Simulation summary

Crystal & Symmetry & Method & Remark & Result \\
\hline
titanium aluminum carbide (Ti3Al3C5) & P6_3/mmc, No. 194 & PBE & doubtful: it includes the strain energy of another functional's geometry & ΔEf -0.53 eV per atom \\
ordered GeSe0.5Te0.5 & Cm, No. 8 & PBEsol & - & theoretical electronic band gap 0.42 eV \\
Nb2CSn MAX phase & - & PBEsol & - & volume per atom 15.5 Å³/atom \\
zinc indium aluminum oxide (Zn4InAlO7) & P6_3/mmc, No. 194 & PBEsol & doubtful: it includes the strain energy of another functional's geometry & ΔEf -1.83 eV per atom \\
BiTaTe4 & R-3m & r2SCAN & doubtful: it includes the strain energy of another functional's geometry & ΔEf -0.13 eV per atom \\
KTlBr2 & P-3m1 & LDA & - & lowest zone-centre optic mode frequency (negative when imaginary) 47.25 cm⁻¹ \\
ordered Ga0.5Al1.5O3 & R3, No. 146 & PBE & - & average electron effective mass 0.37 m0 \\
cadmium tin zinc oxide (Cd2SnZnO4) & Amm2, No. 38 & PBE+D3(BJ) & - & θD^el 248.7 K \\